dissociation of VO(OH) into V(OH) and O in the gas phase by r2SCAN-D4//ωB97X-D3(BJ) (remark: not checked against measurements) => energy required to break the bond at T = 0 K 6.42 eV
gas-phase dissociation Fe(dmbd)(CO)2 → Fe(dmbd)(CO) + CO, dmbd: 2,3-dimethylbutadiene by ωB97M-V//ωB97X-D3(BJ) (remark: not checked against measurements; a ground state's spin is unsure; spin-contaminated) => energy required to break the bond at T = 0 K 1.15 eV
the gas-phase dissociation SnH2Et2 → SnH2Et + C2H5 by ωB97M-V//ωB97X-D3(BJ) (remark: not checked against measurements) => energy required to break the bond at T = 0 K 2.73 eV
the gas-phase dissociation SiCl2(NH2) → SiCl2 + NH2 by PBE0-D3(BJ)//ωB97X-D3(BJ) (remark: not checked against measurements) => energy required to break the bond at T = 0 K 2.83 eV
gas-phase dissociation SnMe(OH) → Sn(OH) + CH3 by r2SCAN-D4//ωB97X-D3(BJ) (remark: not checked against measurements) => energy required to break the bond at T = 0 K 2.27 eV
the gas-phase dissociation SiH3(OiPr) → SiH3 + OiPr by r2SCAN-D4//ωB97X-D3(BJ) (remark: not checked against measurements) => energy required to break the bond at T = 0 K 4.41 eV
dissociation of gaseous Si2Cl6 into two SiCl3 fragments by r2SCAN-D4//ωB97X-D3(BJ) (remark: not checked against measurements) => energy required to break the bond at T = 0 K 3.00 eV
gas-phase dissociation SiMe2I2 → SiMeI2 + CH3 by B2GP-PLYP-D3(BJ)//ωB97X-D3(BJ) (remark: not checked against measurements) => energy required to break the bond at T = 0 K 3.68 eV
gas-phase atomization of CaBr to Ca + Br by B2GP-PLYP-D3(BJ)//ωB97X-D3(BJ) (remark: not checked against measurements) => energy required to break the bond at T = 0 K 3.55 eV
gas-phase dissociation InCl2(NEt2) → InCl2 + NEt2 by PBE0-D3(BJ)//ωB97X-D3(BJ) (remark: not checked against measurements) => energy required to break the bond at T = 0 K 2.21 eV
gas-phase dissociation BCl2(OEt) → BCl(OEt) + Cl by B2GP-PLYP-D3(BJ)//ωB97X-D3(BJ) (remark: not checked against measurements) => energy required to break the bond at T = 0 K 5.07 eV
the gas-phase dissociation PEt → P + C2H5 by r2SCAN-D4//ωB97X-D3(BJ) (remark: not checked against measurements) => energy required to break the bond at T = 0 K 2.52 eV
reaction NbCl5(AsH3)(g) → NbCl5(g) + AsH3(g) by r2SCAN-D4//ωB97X-D3(BJ) (remark: not checked against measurements) => energy required to break the bond at T = 0 K 0.35 eV
gas-phase dissociation n-Si4H10 → SiH3SiHSiH2SiH3 + H, parent molecule: tetrasilane by r2SCAN-D4//ωB97X-D3(BJ) (remark: not checked against measurements) => energy required to break the bond at T = 0 K 3.45 eV
dissociation of WFCl4 into WCl4 and F in the gas phase by r2SCAN-D4//ωB97X-D3(BJ) (remark: not checked against measurements) => energy required to break the bond at T = 0 K 4.50 eV
dissociation of SiHClBr2 into SiHBr2 and Cl in the gas phase by PBE0-D3(BJ)//ωB97X-D3(BJ) (remark: not checked against measurements) => energy required to break the bond at T = 0 K 4.50 eV
dissociation of Ge2H4 into GeH2GeH and H in the gas phase, parent molecule: digermene by CCSD(T)//ωB97X-D3(BJ) (remark: not checked against measurements) => energy required to break the bond at T = 0 K 2.99 eV
the gas-phase dissociation GaBr2 → GaBr + Br by CCSD(T)//ωB97X-D3(BJ) (remark: not checked against measurements) => energy required to break the bond at T = 0 K 1.47 eV
dissociation of SbHF into SbH and F in the gas phase by ωB97M-V//ωB97X-D3(BJ) (remark: not checked against measurements) => energy required to break the bond at T = 0 K 4.21 eV
reaction Ir(CO)4(g) → Ir(CO)3(g) + CO(g) by B2GP-PLYP-D3(BJ)//ωB97X-D3(BJ) (remark: not checked against measurements) => energy required to break the bond at T = 0 K 1.43 eV
reaction W(CF3)Cl5(g) → WCl5(g) + CF3(g) by PBE0-D3(BJ)//ωB97X-D3(BJ) (remark: not checked against measurements) => energy required to break the bond at T = 0 K 0.79 eV
gas-phase dissociation Ge(OH)(hfac) → Ge(hfac) + OH, hfac: hexafluoroacetylacetonato by B2GP-PLYP-D3(BJ)//ωB97X-D3(BJ) (remark: not checked against measurements) => energy required to break the bond at T = 0 K 3.85 eV
dissociation of WCl2(OH) into WCl(OH) and Cl in the gas phase by ωB97M-V//ωB97X-D3(BJ) (remark: not checked against measurements; a ground state's spin is unsure) => energy required to break the bond at T = 0 K 4.12 eV
the gas-phase dissociation ZrF4(PH3) → ZrF3(PH3) + F by B2GP-PLYP-D3(BJ)//ωB97X-D3(BJ) (remark: not checked against measurements) => energy required to break the bond at T = 0 K 6.72 eV
gas-phase dissociation 4-ClC6H4NH2 → C6H4Cl (SMILES Clc1cc[c]cc1) + NH2, parent molecule: 4-chloroaniline by CCSD(T)//ωB97X-D3(BJ) (remark: not checked against measurements) => energy required to break the bond at T = 0 K 4.42 eV
gas-phase dissociation Nb(NtBu)Cl2 → Nb(NtBu)Cl + Cl by B2GP-PLYP-D3(BJ)//ωB97X-D3(BJ) (remark: not checked against measurements) => energy required to break the bond at T = 0 K 5.03 eV
gas-phase dissociation GeH3(tBu) → GeH3 + tBu by B2GP-PLYP-D3(BJ)//ωB97X-D3(BJ) (remark: not checked against measurements) => energy required to break the bond at T = 0 K 2.98 eV
Au(CO)(g) dissociating to Au(g) and CO(g) by ωB97M-V//ωB97X-D3(BJ) (remark: not checked against measurements) => energy required to break the bond at T = 0 K 0.44 eV
the gas-phase dissociation CHF=CF → C2F2 + H, parent molecule: 1,2-difluorovinyl radical by CCSD(T)//ωB97X-D3(BJ) (remark: not checked against measurements) => energy required to break the bond at T = 0 K 2.69 eV
the gas-phase dissociation YCl3(SMe2) → YCl3 + Me2S by r2SCAN-D4//ωB97X-D3(BJ) (remark: not checked against measurements) => energy required to break the bond at T = 0 K 1.28 eV
the gas-phase dissociation AlH(iBu) → Al(iBu) + H by ωB97M-V//ωB97X-D3(BJ) (remark: not checked against measurements) => energy required to break the bond at T = 0 K 1.91 eV
the gas-phase dissociation Ru(CO)4(thf) → Ru(CO)4 + THF, thf: tetrahydrofuran by PBE0-D3(BJ)//ωB97X-D3(BJ) (remark: not checked against measurements) => energy required to break the bond at T = 0 K 0.60 eV